DFT results

(101) face of alpha-cristobalite SiO2 carrying 4.9 hydroxyls per square nanometre as single silanols, C atom (in C9H17N2O3Zr; bonded to 3 H and N; one of 4 alike) of the adsorbed product of the step O-Zr(C5H5)(NMe2)2* + O3 → O-Zr(NMe2)2(C5H5O3)* (earlier: ZrCp(NMe2)3 binds at O-H and loses NMe2 as HNMe2), areal coverage of 0.61 per square nanometer by PBEsol ΔSCF on r2SCAN+rVV10 geometries (remark: not checked against measurements; the product may have lower forms) => C 1s core-level shift (CLS) referenced to C with 3 H and one N as bonded neighbors in an isolated ZrCp(NMe2)3 molecule 0.01 eV
platinum cobaltate delafossite, no grain boundaries, completely diffuse surface scattering, orientation average by PBEsol + a Boltzmann size-effect model (remark: not checked against measurements; its bulk resistivity comes from a calculation that missed its lab check; may not be converged) => ρ_film (5 nm, 295 K) 4510 μΩ·cm, ρ_film (10 nm, 295 K) 2910 μΩ·cm, ρ_film (20 nm, 295 K) 1980 μΩ·cm, ρ_film (50 nm, 295 K) 1310 μΩ·cm